DFT results

Calculations on gaseous RuBr2(CO)3 (name: dibromotricarbonylruthenium) with PBE0-D3(BJ)//ωB97X-D3(BJ) (remark: not checked against measurements) yield a vertical IE of 9.15 eV, an adiabatic ionization energy of 8.81 eV, a vertical electron affinity (VEA) of 2.41 eV, an adiabatic electron affinity Eea of 2.87 eV and a VDE (anion) of 3.21 eV.

With rev-vdW-DF2//r2SCAN+rVV10, we obtain for an inhibitor layer of (3-aminopropyl)triethoxysilane (bound by APTES → SiC7H18NO2* + C2H5O*) on bare W(110) (1.48 nm² cell) (remark: r2SCAN+rVV10 missed its lab check on layers' densities and losses) a saturated surface coverage, with filling stopped when sites run out or the energy gain per further molecule is more than 2.2 eV below that of the first of 1.3 molecules per nm².

With PBEsol at r2SCAN's lattice, we obtain for a F dopant on a C site adjacent to a C monovacancy (FC–VC) in 4H-carborundum (4H polytype, charge +1, Cs symmetry, atom: the defect's F, with 1 Si as neighbours) a highest local vibrational mode (LVM) frequency with only this atom allowed to move of 558 cm-1.

With HSE06, we obtain for a vacant Si site near the boundary between Si4O5N2 and a Si(001) substrate (Si side of interface 2, 5.0 Å in, site bound to 4 Si) (remark: one site in one model; one charge is only metastable; a nearby site is lower; a lower state of another sort isn't counted; this method missed its lab check) an ε(+1/0) − E_VBM, a-Si4O5N2 of 2.00 eV and an Ec − E(+1/0), amorphous Si4O5N2 of 4.01 eV.

With r2SCAN + T-matrix and Boltzmann transport, we obtain for a Fe dopant on a Sn site (FeSn) in rutile tin(IV) oxide [P42/mnm] (defect charge +1, spin moment 3 μB, concentration 1·10²⁰ cm⁻³, neglecting scattering by free electrons and holes) (remark: this method missed its lab check on dopants that give free carriers; the defect's scattering is probably a little low; leaves out scattering by the defect's spin or reorientation; the change in the bonds probably reaches beyond the atoms calculated) an average defect scattering rate of 1.5 THz phonons from the force-constant difference alone of 0.33 ns⁻¹, an average defect scattering rate of 2 THz phonons from the force-constant difference alone of 1.2 ns⁻¹, an average defect scattering rate of 3 THz phonons from the force-constant difference alone of 25 ns⁻¹, an average defect scattering rate of 4 THz phonons from the force-constant difference alone of 49 ns⁻¹, an average defect scattering rate of 6 THz phonons from the force-constant difference alone of 57 ns⁻¹ and an average defect scattering rate of 8 THz phonons from the force-constant difference alone of 96 ns⁻¹.

With r2SCAN+rVV10, we obtain for the reaction Si-C + H2O → Si-OH + H-C of one molecule with one Si-C bond in a-SiCN:H (39 at.% H, Si36N22C28H54) (one reaction site picked for a low-lying product, bond length 1.89 Å, first shell of the attacked Si: 1 H, 1 N and 2 C, of the leaving C: 1 H and 3 Si at 90°, 110° and 146° to the bond) (remark: not checked against measurements; the glass is a bond-switching model) a pre-reaction complex (PRC) formation energy from the free gas molecule and the empty glass host of -0.42 eV.

Calculations on an Sc atom inserted into amorphous Si3N4 (charge state +3, EF at midgap, averaged over the lowest-energy site of each cell) with PBEsol on r2SCAN geometries (remark: not checked against measurements; a learned potential made the glass; the guest binds to a flaw of the glass in some cells; the glass settled further in some cells) yield an E_sol vs. bulk Sc of -0.66 eV and a solution energy (atomic Sc reference) of -5.20 eV.

With transition-state theory on rev-vdW-DF2//r2SCAN+rVV10, we obtain for the reaction SiMe3(NMe2) → C5H14NSi* + H* (by C-H scission, with the H going to the surface's Cl; SiMe3(NMe2) = (dimethylamino)trimethylsilane) on Cu(100), with half a layer of Cl in fourfold hollows (c(2×2)) (10 Pa gas pressure, 1.01 nm² cell) (remark: this method missed its lab check on sticking probabilities; with estimated vibrations) a base-10 logarithm of the unimolecular rate constant from the adsorbed state in s⁻¹ at 250 °C of -6.3.

With a collision-limit estimate on PBE0-D3(BJ), we obtain for the gas-phase reaction Bi(OMe)3 → Bi(OMe)2 + OMe (remark: not checked against measurements) a log10 of the upper limit to the high-pressure-limit rate constant (s⁻¹) at 200 °C of -8.8, a log10 of the upper limit to the high-pressure-limit rate constant (s⁻¹) at 300 °C of -4.0 and a log10 of the upper limit to the high-pressure-limit rate constant (s⁻¹) at 400 °C of -0.6.

With LDA, we obtain for rs-MgO (16-f.u. supercell, 1 Mg replaced with Be) ((111) film clamped to the lattice of VN, space group Cm, pseudocubic axes a ≤ b ≤ c) (remark: not checked against measurements) an a-axis lattice constant of 4.092 angstrom, a length of lattice vector b of 4.092 angstrom, a c of 4.101 angstrom, a Vf.u. of 17.15 Å3 and a largest departure of a unit-cell angle from 90° of 1.5 °.

With LAK on r2SCAN geometries, we obtain for a Zn atom (with a share of the trapped electrons; neighbours O at 1.96, 2.05 and 2.18 Å; nearest metal Zn at 2.57 Å; 1.5 Å from the defect) at an O vacancy (charge 0; the missing O was bonded to 1 In and 3 Zn; nearest metals Zn at 1.5 Å, Zn at 1.7 Å, In at 1.9 Å, Zn at 2.5 Å and Zn at 3.6 Å) in amorphous In-Ga-Zn-O (In:Ga:Zn = 1:1:4) (remark: such values missed their lab check; a learned potential made the glass) a ⁶⁷Zn NMR quadrupolar coupling parameter C_Q of 29.2 MHz and a η (EFG) of 0.59.

Calculations on the aqueous cleavage of the Si-Si bond of SiH(OH)-SiH2 in the ring SiH(OH)(SiH2)3 (a cluster model of amorphous silicon) by HF2⁻ (3 further explicit waters, etchant at 1 mol/L, associative path) with PBE0-D3(BJ)/SMD//B3LYP-D4 (remark: this method missed its lab check) yield a relative free energy of the product complex (PC) at 25 °C, with the sum of the isolated reactants set to zero of -117.7 kJ/mol.